DFT results

When CdInGaSe2Te2 (C2) (+2.4% uniaxial strain along [001]) is calculated with DFT (PBEsol) (remark: doubtful), the ⟨ε_∞⟩ is 8.969 and the isotropically averaged refractive index n(λ → ∞) is 2.995. When ScInN2 (R3m, no. 160) is calculated with DFT (PBEsol) (remark: doubtful), the ⟨ε_∞⟩ is 7.397 and the isotropically averaged refractive index n(λ → ∞) is 2.720. We ran DFT (PBEsol) on Rb2HgSe2 (I4/mmm, no. 139) (on the lattice of K2HgSe2) and found that its ⟨ε_∞⟩ is 3.793 and its isotropically averaged refractive index n(λ → ∞) is 1.948. We ran DFT (PBEsol) on InAl3PAs3 (Pmm2, no. 25) (at 4 GPa) (remark: doubtful) and found that its ⟨ε_∞⟩ is 9.807 and its isotropically averaged refractive index n(λ → ∞) is 3.132. When BaSr2CaS4 (P2/m, no. 10) is calculated with DFT (PBEsol), the ⟨ε_∞⟩ is 5.008 and the isotropically averaged refractive index n(λ → ∞) is 2.238. When Cs2PoI6 (I4/m, no. 87) (+4.5% biaxial strain in the (001) plane, other dimensions held) is calculated with r2SCAN meta-GGA, the ⟨ε_∞⟩ is 3.965, the isotropically averaged refractive index n(λ → ∞) is 1.991 and the birefringence n_∥ − n_⊥ relative to the optic axis is 0.007. We ran r2SCAN meta-GGA on SnPbAuI7 (P1, no. 1) (remark: doubtful) and found that its ⟨ε_∞⟩ is 7.137 and its isotropically averaged refractive index n(λ → ∞) is 2.671. We ran DFT (PBEsol) on Be2Cd2S3Se (P3m1, no. 156) (remark: doubtful) and found that its ⟨ε_∞⟩ is 6.337, its average κ_L at 300 K is 5.011 W/m·K, its phonon thermal conductivity perpendicular to the c-axis at 300 K is 5.384 W/m·K, its lattice thermal conductivity κ_L along c at 300 K is 4.265 W/m·K, its isotopically pure lattice thermal conductivity κ_pure at 300 K, averaged over x, y and z is 5.090 W/m·K and its isotropically averaged refractive index n(λ → ∞) is 2.517. When Al2GeTe (I-42d, no. 122) (+1.5% shear strain between [100] and [001]) is calculated with DFT (PBEsol) (remark: doubtful), the ⟨ε_∞⟩ is 11.87 and the isotropically averaged refractive index n(λ → ∞) is 3.446. When Sn2SiS3Se3 (P3m1, no. 156) is calculated with r²SCAN+D3(BJ)-ATM (remark: doubtful), the ⟨ε_∞⟩ is 7.596 and the isotropically averaged refractive index n(λ → ∞) is 2.756. When Sc2InYN4 (C2/m, no. 12) is calculated with DFT (PBEsol) (remark: doubtful), the ⟨ε_∞⟩ is 9.756, the average κ_L at 300 K is 8.989 W/m·K, the isotopically pure lattice thermal conductivity κ_pure at 300 K, averaged over x, y and z is 8.993 W/m·K and the isotropically averaged refractive index n(λ → ∞) is 3.123. We ran DFT (PBEsol) on lithium indium oxide (I-42d, no. 122) and found that its ⟨ε_∞⟩ is 4.137, its isotropically averaged refractive index n(λ → ∞) is 2.034 and its birefringence n_∥ − n_⊥ relative to the optic axis is 0.042.